r²SCAN+rVV10 predicts that 3-hexyne adsorbed on methylated amorphous SiO2 (a model of SiOCH), with 2.8 Si-CH3 and 1.4 OH per nm² (1.45 nm² cell) (remark: one patch of a glass that a learned potential made; the slab may have a lower form) has a closest approach of the molecule's C to any surface H atom of 2.09 Å and a total Bader charge of the adsorbed molecule of 0.05 e.
r²SCAN+rVV10 predicts that tricarbonyl(cycloheptatriene)molybdenum adsorbed on a-Si3N4 with 4.3 NH2/nm² and 4.3 NH/nm² (slab cell with a surface area of 1.16 nm²) (remark: one patch of a glass that a learned potential made; the slab has a lower form) has a closest approach of the molecule's C to any surface H atom of 2.47 Å and a total Bader charge of the adsorbed molecule of -0.03 e.
r²SCAN+rVV10 predicts that tricarbonyl(trimethylenemethane)ruthenium adsorbed on a full inhibitor layer of (dimethylamino)trimethylsilane (bound by SiMe3(NMe2) + H* → SiC3H9* + C2H7N; 2.5 per nm²) on amorphous HfO2 with 6.7 OH per nm² (1.19 nm² cell) (remark: one patch of a glass that a learned potential made) has a closest approach of the molecule's C to any surface H atom of 2.61 Å, a Ru height of the precursor above the pristine layer's top heavy atom of 0.2 Å and a total Bader charge of the adsorbed molecule of -0.01 e.